Ca2Au6Ge in P-3m1
functional: r2SCAN meta-GGA
calculated band gap with spin-orbit coupling: 0.00 eV

Ti₄Ir₂Pt₃ in C2/m
functional: r2SCAN meta-GGA
calculated band gap with spin-orbit coupling: 0.00 eV